Simulation summary

formula  symmetry  theory  result
Sn2AgGeTe4  P2/m, monoclinic  r2SCAN+rVV10  real part of the dielectric function at 633 nm -4.6; Im(ε) at 633 nm 29
CrBO3  R-3c  r2SCAN+U  3d-projected electron count per Cr site in the occupied bands 4.0; centre of gravity of the occupied Cr 3d states with respect to the top of the valence band -2.45 eV; 2p-projected electron count per B site in the occupied bands 1.0; centre of gravity of the occupied B 2p states with respect to the top of the valence band -5.80 eV; 2p-projected electron count per O site in the occupied bands 5.0; centre of gravity of the occupied O 2p states with respect to the top of the valence band -4.16 eV